Calculated properties

RPBE gives diffusion of silver along the Σ3 (111)[1-10] symmetrical tilt grain boundary in face-centered cubic copper (remark: the same calculation in r2SCAN missed its lab check) an energy of the substitutional Ag above the most stable state of Ag there of 0.00 eV and an energy of the pair of substitutional Ag and a vacancy on Cu sites above the most stable state of Ag there of 0.87 eV.